Formula, Space group, experiment, Functional, Remark, Heat of formation [eV atom⁻¹]
P₂S₃, P1̄, P2S3 (phase not stated): formation enthalpy -19.2 kcal/mol (298 K), PET-MAD-S 1.6+D3(BJ) (machine-learned potential), -, -0.25
Ti2Sn3S5Se5, P3m1, -, DFT-LDA, doubtful: it includes the strain energy of another functional's geometry, -0.73